Within PBEsol ΔSCF on r2SCAN+rVV10 geometries, an N atom (bonded to H and 2 C, and to Ru of the surface) of intact adsorbed HNEtMe on clean Ru(0001) (coverage 0.99 × 10¹⁴ cm⁻²) (remark: its lab check passed, but had no case like this) is found to have a N 1s binding energy (referenced to the Fermi level, calibrated to one measured line) of 399.76 eV.
Within rev-vdW-DF2, the band of the Si-O stretch of OH bonded to Hf and Si (one mode per cell) at the reacting site after the step O-HfBr3* + H → O-HfBr2* + HBr (earlier: HfBr4 binds at O-H and loses Br as HBr) on low-cristobalite SiO2(101) (single-silanol coverage: 4.9 nm⁻²) (1.6 nm² supercell) (remark: not checked against measurements; the product may have lower forms; less sure, as it couples to atoms that were held) is found to have a surface-normal component of the infrared intensity per cell of 38 km/mol.
Within DD-r2SCAN, Ga on Mg's site next to a vacancy of Mg in MgO (Fm-3m) (in its lowest form at each charge) (remark: the supercell may bias an open shell's anisotropy; not checked against measurements) is found to have a biaxial strain coefficient of the defect formation energy ((001) plane, tensile positive), lowest value over all orientations, charge state 0 of -27 meV/%, a maximum dE_f/dε over defect orientations for biaxial tensile strain in the (001) plane, charge state 0 of 20 meV/%, a lowest slope of formation energy vs. tensile strain among defect orientations, uniaxial stress along [110], charge 0 of -13 meV/% and a highest slope of formation energy vs. tensile strain among defect orientations, uniaxial stress along [110], charge 0 of 22 meV/%.
Within GGA-PBEsol, the band of the antisymmetric C-H stretch of CH3 bonded to Si (6 modes per cell) at the reacting site after the step SiHMe3 → SiMe3* + H* on clean Ir(111) (1.0 nm² supercell) (remark: not checked against measurements; the product may have lower forms) is found to have a surface-normal component of the infrared intensity per cell of 18 km/mol.
an Zn atom dissolved interstitially in amorphous Zr2Al2O7 (charge state q = +1, lowest-energy site per supercell, averaged over supercells) was studied in r²SCAN (remark: this method missed its lab check; a learned potential made the glass; charge or spin leaves the guest in some cells), where its dNN of Zn equals 1.98 Å.
the reaction CoCp2* → Co(Cp)* + (Cp)* on Co/Si-terminated CoSi(100) precovered with 6.4 Cl per nm² (1.56 nm² cell) was studied in harmonic transition-state theory on optB88-vdW//rev-vdW-DF2 (remark: the same calculation in rev-vdW-DF2 missed its lab check on clean surfaces' barriers; any barrier to entering the layer is left out; DFT didn't follow the whole path; may be too fast, as any rise to the separated fragments isn't counted), where its decadic logarithm of the reactive sticking coefficient at 300 °C in the absence of blocking by the layer equals -5.9.
Substitutional gallium on the aluminum site adjacent to an oxygen vacancy (GaAl–VO) in α-alumina (R-3c) (charge +1, spin 1/2, about C1 symmetry, nucleus: O with 3 Al at 1.83 to 1.98 Å and 1 Ga at 2.05 Å, 2.05 Å from the atom with the most spin) was studied in HSE (remark: this charge is never the stable one), where its l = 1 component of the spin population in the atom's PAW sphere equals 0.038 electrons.
Substitutional sulfur on the oxygen site (SO) in α-gallium oxide (R-3c) (charge state 0, orientational average) was studied in r2SCAN + T-matrix and Boltzmann transport (remark: this method missed its lab check), where its phononic thermal conductivity at 300 K with 1 × 10¹⁷ defects per cubic centimeter equals 16.3 W m-1 K-1, its lattice thermal conductivity at 300 K for a defect concentration of 1 × 10¹⁸ cm⁻³ equals 16.3 W m-1 K-1, its κ_lat(300 K) at a defect concentration of 1×10¹⁹ cm⁻³ equals 16.1 W m-1 K-1, its kph (300 K, defect conc. 1e20 cm⁻³) equals 14.6 W m-1 K-1 and its lattice part of the thermal conductivity at 300 K with 1 × 10²¹ defects per cm³ equals 9.58 W m-1 K-1.
Within ωB97M-V/C-PCM//B3LYP-D4, the aqueous cleavage of the Y-O bond of YCl2(H2O)-OY(OH)2(H2O) (a cluster model of Y2O3) by water (3 further explicit waters, in pure water, hydrolysis) (remark: this method missed its lab check; the metal has fewer neighbors than in many solids, so may react far more easily than its film; the metal may hold too few waters; ωB97M-V's barriers on metals are below measured ones; forms with a further bridge, which can be much lower, were left out) is found to have a Gibbs free energy barrier at 25 °C (largest rise from the reactants or any preceding minimum) of 73.4 kJ/mol and a decadic logarithm of the Eyring–Polanyi rate per bond in s⁻¹ at 25 °C in neat water of -0.1.
The reaction Br* + H* → HBr (ligand's removal by adsorbed hydrogen; following HBr → Br* + H*) on bare Co(0001) (0.84 nm² cell) was studied in RPBE//r2SCAN+rVV10 (remark: not checked against measurements; a higher saddle may lie on the way; a lower path may exist), where its activation barrier equals 1.74 eV, its reverse activation barrier measured from the adsorbed final state equals 0.01 eV and its energetic span of the reaction path, desorption included (largest rise from any state to a later one) equals 1.74 eV.
in-plane migration of the B interstitial along the Σ3 (111)[1-10] symmetric tilt boundary of CsCl-structure NiAl was studied in RPBE (remark: not checked against measurements), where its E_segr vs the same defect in bulk NiAl (<0 = bound) equals -1.17 eV.
Within r2SCAN+rVV10, a BaTiO3-based perovskite alloy with 2 La on the Ba sublattice and 2 Ga on the Ti sublattice per 8 formula units (SG Cm, 1 SQS, stress = 0, pseudocubic a ≤ b ≤ c) (remark: not checked against measurements; the cell is polar, so this may be a frozen ferroelectric's response; includes local shifts around the defects) is found to have an ionic polarization calculated from formal charges of 12.1 μC/cm2.
Within HSE, substitutional yttrium on the aluminum site adjacent to a nitrogen self-interstitial (Y(Al)–N(i)) in aluminum nitride (charge +1, spin 1, about C1 symmetry, nucleus: Al with 4 N at 1.81 to 1.86 Å, 1.81 Å from the atom with the most spin) (remark: the isotropic part lacks core polarization) is found to have an isotropic component of the aluminum-27 hyperfine interaction of 9.48 MHz and a ²⁷Al dipolar hyperfine coupling b (A∥ = a_iso + 2b) of 3.98 MHz.
An O atom (bonded to 3 Ga; 3.74 Å from the defect) at interstitial H (charge +1; as a hydroxyl; nearest metals Ga at 2.3 Å, Ga at 2.3 Å, Ga at 2.5 Å, Ga at 3.3 Å and Ga at 3.3 Å) in gallium zinc oxide (amorphous, 5 Ga per 1 Zn) was studied in r²SCAN (remark: not checked against measurements; a learned potential made the glass; without the cell's charged background, about 0.2 eV higher per unit of positive charge; with the core hole its sign may differ), where its initial-state O 1s core-level binding energy shift relative to the O average in the defect-free film equals 0.79 eV and its O 1s binding energy shift without final-state effects, relative to the same atom in the absence of the defect equals 0.08 eV.
Within HSE06 ΔSCF on r2SCAN geometries, an In atom (neighbours O at 2.11, 2.13, 2.21, 2.25, 2.28 and 2.28 Å; nearest metal In at 3.26 Å; 2.57 Å from the defect) at interstitial H (charge +1; as a hydroxyl; nearest metals Zn at 2.5 Å, In at 2.6 Å, In at 2.6 Å, Zn at 2.7 Å and In at 2.8 Å) in indium zinc oxide (amorphous, 2 In per 1 Zn) (remark: not checked against measurements; a learned potential made the glass; without the cell's charged background, about 0.2 eV higher per unit of positive charge) is found to have a core-electron binding energy shift ΔCEBE of In 3d from the In mean in the defect-free film of -0.06 eV.
Within GGA-PBEsol, the 8-formula-unit perovskite BaZrO3 cell containing 1 Ga in place of Zr and 1 H on interstitial sites (most favorable arrangement found, cell and ions relaxed, space group P1, referred to pseudo-cubic axes a ≤ b ≤ c) (remark: the same calculation in r2SCAN+rVV10 missed its lab check; its symmetry isn't settled) is found to have a frequency of the soft mode polarized along a of 110 cm^-1, a polar soft-mode frequency ωSM along b of 103 cm^-1, a soft-mode frequency (E ∥ c) of 184 cm^-1, a relative contribution of the soft mode to the lattice dielectric constant along a of 0.32, a b-axis soft-mode contribution normalized to the b-axis ionic dielectric constant of 0.14 and a relative contribution of the soft mode to the lattice dielectric constant along c of 0.21.
Vacancy-assisted silicon migration in purple plague (Fm-3m) (occupying the Al lattice site, associated with a missing Al atom) was studied in RPBE on r2SCAN geometries (remark: the same calculation in r2SCAN missed its lab check), where its diffusion activation energy at constant vacancy concentration equals 0.82 eV.
A Ga atom (bonded to 4 O at 1.83 to 1.89 Å) (the higher in coupling of 2 such) in amorphous indium gallium zinc oxide with an atomic ratio of In:Ga:Zn = 3:2:1 (undefected host, quenched structure no. 8) was studied in HSE06 on r2SCAN geometries (remark: such values missed their lab check; a learned potential made the glass), where its nuclear quadrupole coupling constant C_Q of ⁷¹Ga equals 16.0 MHz.
rupture of the Si–N linkage of Si(CH3)(OH)2-NHSiH3 (a molecular model of SiCN) on attack by HF together with HCl in water (microsolvated by 3 additional H2O, c(preassociated etchant) = 1 mol/L, associative path) was studied in r2SCAN-D4/SMD//B3LYP-D4 (remark: this method missed its lab check; ωB97M-V's Si-N barriers are far below those from measured etch rates), where its Gibbs free energy barrier at 25 °C (largest rise from the reactants or any preceding minimum) equals 24.2 kJ/mol and its decadic logarithm of the Eyring–Polanyi rate per bond in s⁻¹ at 25 °C with the pre-formed etchant complex at 1 mol dm⁻³ equals 8.6.
Within r2SCAN+rVV10, the etch step (*Ge)(*GeH)Ge(OH)2 + HF(g) → (*Ge)GeF(OH)2 + *GeH2 (HF breaking the Ge-Ge chain bond; once the site has reacted with 1 H2O) on Ge(110), with one H on each top Ge atom (1.36 nm² cell) is found to have a change in the slab's outward dipole per simulation cell on going from the unreacted surface to the saddle point of -0.11 e Å, a net charge on the reacting F atom at the transition state from Hirshfeld population analysis of -0.17 e, a net charge on the reacting H atom at the transition state from Hirshfeld population analysis of 0.04 e and a change Δp in the outward component of the cell's electric dipole moment from the starting surface to the final state with products adsorbed of 0.00 e Å.
amorphous indium gallium oxide (1:5 In:Ga) with one O replaced by Cl (site: O, original coordination: 3 Ga (1.87, 1.91, 1.92 Å), Fermi level: CBM, reference states: ½Cl2 and ½O2) was studied in HSE06 (relaxed in HSE06) (remark: a learned potential made the glass; not checked against measurements; one site in one model; includes a lasting rearrangement of the glass), where its E^f (q = +1) equals 2.15 eV.
Si on Zr's site next to Si on Zr's site in monoclinic ZrO2 (P21/c) (charge 0, atom: O with 2 Si at 1.67 to 1.87 Å and 1 Zr at 2.31 Å, 1.7 Å from the defect) was studied in PBEsol ΔSCF on r2SCAN geometries (remark: such values missed their lab check), where its ΔEB(O 1s) relative to the same site in the perfect lattice equals 1.09 eV and its O 1s XPS chemical shift vs. the mean of all oxygen sites in the defect-free crystal equals 0.87 eV.
Within r2SCAN+rVV10 on rev-vdW-DF2 geometries, an ordered monolayer of the phosphonic acid C10H6F17O3P (R-PO(OH)2 → RPO3H* + H*, R = 1H,1H,2H,2H-perfluorodecyl, H* on a surface anion) on bare rutile TiO2(110) (2.09 molecules per nm², 2 per cell) (remark: this kind of calculation missed its lab check; sensitive to the slab's thickness; such changes were mostly too negative) is found to have a coating-induced vacuum level shift without band bending of -0.07 eV.
Within r2SCAN+rVV10//rev-vdW-DF2, the reaction Ti(CH3)2Cp2* → Ti(CH3)Cp2* + CH3* on Si/Ti-terminated Ti5Si3(0001) (remark: the same calculation in rev-vdW-DF2 missed its lab check; run without spin, with rev-vdW-DF2's change with spin added; the program warned about an electronic state) is found to have a reaction barrier measured from the adsorbed reactant of 0.90 eV and an ETS − E(gas-phase reactant) of -1.02 eV.
the gas-phase protolysis WBr5 + CH3OH → W(CH3O)Br4 + HBr was studied in transition-state theory with Eckart tunneling on PBE0-D3(BJ)//ωB97X-D3(BJ) (remark: the same calculation in ωB97M-V missed its lab check on rates; strong spin-orbit coupling is left out), where its log10 of the bimolecular rate constant in cm³/(molecule·s) at 100 °C (high-pressure limit) equals -14.4, its log10 of the bimolecular rate constant in cm³/(molecule·s) at 200 °C (high-pressure limit) equals -14.4, its log10 of the bimolecular rate constant in cm³/(molecule·s) at 300 °C (high-pressure limit) equals -14.4 and its log10 of the bimolecular rate constant in cm³/(molecule·s) at 400 °C (high-pressure limit) equals -14.4.
Within r2SCAN+rVV10, the reaction H* + H* → H2(g) (recombinative desorption) at neighbouring atoms of two dimers in one row (Ge-H and Ge-H) on otherwise clean Ge(001)-2×1, with one Ga atom as the first atom's partner in its dimer (2.56 nm² cell) is found to have a R(H-H) in the transition-state geometry, new bond of 0.96 Å, a R(Ge-H) in the transition-state geometry, shorter of the two bonds broken of 1.90 Å, a TS bond length of the longer of the two Ge–H bonds that are cleaved of 1.91 Å and a lower bound on the magnitude of the imaginary frequency at the transition state of 372 cm^-1.
Ta on Hf's site next to interstitial H in HfZrO4 (Pc) (net spin 1 μB at charge -1 and 0 μB at charge -2, in a metastable form at charge -2) was studied in HISS, where its configuration-coordinate difference ΔQ between the q = -1 and q = -2 equilibrium geometries equals 5.26 amu^½ Å and its max. atomic displacement, -1/-2 equals 0.25 Å.
Within r2SCAN+rVV10, a short-circuited TaN(111)/Hf0.5Zr0.5O2(001)/TaN(111) capacitor with a polar Pca2_1 film and Ta-terminated electrodes (8 cation planes thick, ordered alloy, rock-salt TaN strained to fit the film, abrupt single-domain model, polarization counted from cubic fluorite, with 1/2 O removed and 1/2 F added for each outermost cation at its top interface, polarized toward the top interface, planes counted from the interface that the polarization points away from) (remark: not checked against measurements; an electrode reconstructed) is found to have a layer-averaged cation Bader charge (cation layer 7) of 2.66 e and a layer-averaged cation Bader charge (cation layer 8) of 2.09 e.
charge-compensated Sr-doped tetragonal Hf0.5Zr0.5O2 (P42/nmc) with Sr on 3.12% of cation sites and vacancies on 1.56% of O sites (epitaxially strained to the (111) plane of the polar phase at +2% biaxial strain, in its own lowest-energy orientation, single Zr16Hf15SrO63 SQS) was studied in r2SCAN+rVV10 (remark: this method missed its lab check; the tetragonal cell is distorted, and is tetragonal only on average), where its energy relative to the polar orthorhombic Pca2_1 film equals 20.8 meV per formula unit.
Within r2SCAN+rVV10, the band of the symmetric C-H stretch of CH2 bonded to C and Zn (mixed with the antisymmetric C-H stretch of CH3 bonded to C; one mode per cell) at the reacting site after the step ZnEt2 → ZnEt* + Et* on clean Rh(111) (1.0 nm² supercell) (remark: such values missed their lab check in r2SCAN+rVV10; the product may have lower forms) is found to have a harmonic vibrational frequency of 3014 cm^-1, a band position with Morse anharmonic correction of 2883 cm^-1 and a ν̃_harm with H replaced by ²H of 2190 cm^-1.
Within a mean-field microkinetic model on optB88-vdW//rev-vdW-DF2 (worse than guessing on published processes), thermal Pt ALD on Pt(111) (Pt(CH3)2(COD)/purge/O2/purge) (doses: 10 Pa for 2 s then 100 Pa for 10 s, with 5 s purges, cod: 1,5-cyclooctadiene) (remark: this model missed its lab check; the precursor already loosens a ligand as it lands; the model has no sink for the precursor's carbon, so any that stays limits growth; self-limited growth, with solid C favoured) is found to have a net Pt GPC at 200 °C of 1.1 atoms/nm².
A Br atom (bonded to Zr; one of 4 alike) of gaseous zirconium tetrabromide (ZrBr4) (isolated molecule) was studied in all-electron r2SCAN ΔSCF on r2SCAN+rVV10 geometries (remark: its lab check passed, but lacked some of these elements), where its Br 3d5/2 XPS chemical shift referenced to the Br atom bonded to H in the free HBr molecule equals -1.25 eV.